DFT results

## C₁₈H₁₀O₄ [P1̄]
LDA results
remark: doubtful
hole mass (harmonic mean over directions): 0.925 m_e

## ZnPb₃S₃Se [R3m]
WC results
remark: doubtful: it includes the strain energy of another functional's geometry
formation energy: -0.55 eV/atom

## Ta₃Ni₄ [I4/mmm], under biaxial strain of +0.8% in the (110) plane
HSE06 results
density of states within about 0.2 eV of the Fermi level: 0.347 states/eV per atom

## CsSbTe2 [R3m], +3.6% shear strain between [0001] and [11-20]
LDA results
remark: doubtful
hole mass (harmonic mean over directions): 1.327 m_e

## Mo2CoGe [F-43m]
SevenNet-0 (machine-learned potential) results
remark: without LO-TO splitting
highest zone-center phonon: 125 cm-1

## cubic SrVO₃
WC results
remark: doubtful: the k-mesh, or the interpolation on it, may be too coarse
magnetic moment: 0.06 μB/atom

## CuAl₃As₂Se₂ [P4̄m2]
HSE06 results
formation energy: -0.72 eV/atom

## zinc telluride, +1.12% shear deformation between [110] and [001]
PBEsol results
hole mass (harmonic mean over directions): 0.184 m_e
energy relative to the unstrained cell: 0.349 meV/atom
shear stress: 0.358 GPa
experimental value: unstrained ZnTe (zinc blende, F-43m): hole mass 0.6 m_e (single value)